Computed values

r²SCAN ΔSCF on r²SCAN+rVV10 geometries predicts that a surface Hf atom (bonded to 4 O, and to 5 C of the adsorbate; 0.7 Å below the adsorbate-free surface's top heavy atom) beside intact adsorbed Ru(EtCp)2 on bare monoclinic HfO2(001) (coverage 0.95 per nm²) (remark: its lab check passed, but had no case like this; the surface is metastable, as it has a lower form; partly dissociated, with a bond stretched by over 18%; its calibration, in a metal, may not carry over; a bond of the surface opens; less sure for a transition metal in a compound) has a Hf 4f7/2 core ionization energy (relative to the vacuum level of the surface with no adsorbate, calibrated using one experimental peak) of 21.85 eV.